Crystal, Case, Theory, Remark, Result
BPSG oxide with atomic ratios B/Si = 3/14 and P/Si = 2/14 (simulation cell Si₂₈B₆P₄O₇₅), "reaction Si-O + HCl → Si-Cl + H-O of one molecule with one Si-O bond, one bond chosen as representative, 1.6 Å long, coordination 4 O at the attacked Si and 2 Si at the leaving O, angle at that O 138°", r2SCAN+rVV10, this method missed its lab check on reaction energies; the glass is a bond-switching model; the attacked bond doesn't fully break, "ΔE_rxn (vs. free molecule + empty glass, negative = favourable) 1.21 eV"
reaction SiH₄* + Br* → SiH₃* + HBr* on Mo(321) precovered with 6.3 Br per nm², in-plane cell area 1.11 nm², optB88-vdW//rev-vdW-DF2, "not checked against measurements; the layer rearranges into a higher form than its reference, and a lower one may exist; an adsorbed state may be short-lived; it may split as it lands", energy of reaction with all species adsorbed separately 0.56 eV
amorphous Si₃N₄ terminated with 4.3 F atoms and 4.3 NH groups per nm², "etch step H(g) → H (on the site's neighbour N), with none of the surface's bonds parted (the first reaction of H• near the Si-N back bond (to *NH) of (*N)2(*NH)SiF), near the site: one N that starts bonded to H at 1.01, Si at 1.69 and Si at 1.71 Å, 1.16 nm² cell", HSE06-D3(BJ)//r2SCAN+rVV10, "not checked against measurements; its edge-sharing tetrahedra may be unusually reactive; one patch of a glass that a learned potential made; one site of one small amorphous model; the surface is metastable, as it has a lower form", reaction energy ΔEr (product relative to isolated reactants) -0.74 eV
reaction Al(N(CH3)2)(EtCp)* → Al(EtCp)* + N(CH3)2* on Al-terminated NiAl(100), -, rev-vdW-DF2, "this method puts whole depositions too far uphill; an adsorbate's ring lies on the surface, and has nearly left its metal", energy of reaction with all species adsorbed separately 0.15 eV
the reaction Ni(tmeda)Cl2* + SiH3* → Ni(tmeda)Cl* + SiH3Cl* on Ni/Si-terminated NiSi(010) (axes b < a < c), tmeda: tetramethylethylenediamine, optB88-vdW//rev-vdW-DF2, this method puts whole depositions too far uphill; a pose with a barely broken bond is lower, energy of reaction with all species adsorbed separately -0.15 eV
otherwise Cl-covered Ge(001)-2×1, "reaction Br* + H* → HBr(g) (recombinative desorption) at the two atoms of one dimer (Ge-Br and Ge-H), 2.56 nm² cell", HSE06-D3(BJ)//r2SCAN+rVV10, not checked against measurements, "E_rxn to fully separated products 2.16 eV; reaction energy to the adsorbed products, before desorption 1.50 eV; desorption energy of the gaseous product 0.66 eV"
the reaction Co(acac)2* → Co(CH3C(O)CHC(CH2)O)(acac)* + H* on Al/Co-terminated CoAl(110), acac: acetylacetonate, r2SCAN+rVV10//rev-vdW-DF2, "this method puts whole depositions too far uphill; the energy of spin polarization is rev-vdW-DF2's; the program warned about an electronic state; may be bound too weakly, as this method favours another spin; the slab's lower magnetic state isn't used", energy of reaction with all species adsorbed separately -0.16 eV
bare (111) surface of cubic bixbyite Y₂O₃, "etch step (*Cl)2(*O)2(*OH)3YCl → the surface without it + YCl3(g) (YCl3 leaving; once the site has reacted with 3 HCl), simulation cell of 1.94 nm²", HSE06-D3(BJ)//r2SCAN+rVV10, not checked against measurements; it's only for a move to another site, "reaction energy to the adsorbed products, before desorption 1.65 eV"
amorphous sp² network of BN, "reaction B-N + HCl → B-Cl + H-N of one molecule with one B-N bond, a single typical 1.47 Å bond between the attacked B (bound to 3 N) and the leaving N (bound to 3 B, angles to the bond 110° and 122°)", r2SCAN+rVV10, this method missed its lab check on reaction energies; the glass is a bond-switching model; the molecule splits at another bond first, "ΔE_rxn (vs. free molecule + empty glass, negative = favourable) -0.13 eV"
bare zinc-blende ZnS(110), "etch step (*Br)(*SH)2ZnBr → the surface without it + ZnBr2(g) (ZnBr2 leaving; once the site has reacted with 2 HBr), 1.22 nm² cell", rev-vdW-DF2//r2SCAN+rVV10, not checked against measurements, energy of reaction with the products at infinite separation 0.98 eV
otherwise H-passivated Si(001)-2×1 surface with rebonded SB steps, "reaction Br* + H* → HBr(g) (recombinative desorption) at two neighbouring rebonded atoms at a step's foot (Si-Br and Ge-H), A = 4.73 nm² per surface cell", HSE06-D3(BJ)//r2SCAN+rVV10, not checked against measurements, E_rxn to fully separated products 2.98 eV
elementary step CCCHCO* + * → CCHCC* + O* on Ir(100), -, rev-vdW-DF2, not checked against measurements, energy of reaction with all species adsorbed separately 0.25 eV
SiCl₂I* → SiClI* + Cl* on the Mo/Si-terminated (110) surface of tetragonal MoSi₂, -, RPBE//rev-vdW-DF2, not checked against measurements, energy of reaction with all species adsorbed separately -0.13 eV
dissociation of adsorbed SiH₂I₂ into SiHI₂* and H* on the Ru/Si-terminated (110) surface of CsCl-type RuSi at an I precoverage of 5.1 nm⁻², in-plane cell area 0.97 nm², r2SCAN+rVV10//rev-vdW-DF2, "not checked against measurements; the layer rearranges into a higher form than its reference, and a lower one may exist", energy of reaction with all species adsorbed separately 0.04 eV
amorphous SiO₂ with a surface OH density of 4.1 nm⁻², "etch step (*O)3SiF + HCl(g) + NH3(g) → (*O)2SiClF + *OH + NH3(g) (HCl breaking the Si-O back bond, with NH3 as the proton's relay), Si site with initial bond lengths Si-F 1.58 Å and Si-O 1.60, 1.61, 1.63 Å, breaking the 1.63 Å bond, 1.45 nm² cell", HSE06-D3(BJ)//r2SCAN+rVV10, "not checked against measurements; one patch of a glass that a learned potential made; one site of one small amorphous model; the reference surface relaxed to a lower form; the surface is metastable, as it has a lower form", "relative energy of the separated products (separated reactants = 0) -0.73 eV; reaction energy E_rxn (separated reactants to separated products, best of the sites sampled) -0.79 eV; E(adsorbed products) − E(separated reactants) -1.69 eV; desorption energy of the gas-phase product 0.96 eV"
bare W(110), "reaction Ru(dmbd)(CO)3 → Ru(dmbd)(CO)2* + CO* (dissociative adsorption; dmbd = 2,3-dimethylbutadiene), 1.13 nm² cell", r2SCAN+rVV10, not checked against measurements, "ΔE_rxn from the separated reactants to the product, at the most favourable site found -6.31 eV"